Formula; Case; Method; Remark; q_stable at E_F = E_VBM of orthorhombic Hf0.5Zr0.5O2 [e]; Favoured charge state with the Fermi level at the conduction band edge of orthorhombic Hf0.5Zr0.5O2 [e]
O vacancy in the interfacial region of orthorhombic Hf0.5Zr0.5O2(100) on amorphous SiO2; 0.3 Å deep in the o-phase Hf0.5Zr0.5O2, relative to interface 1; HISS; "one site in one model; shallow levels aren't counted"; 2; -2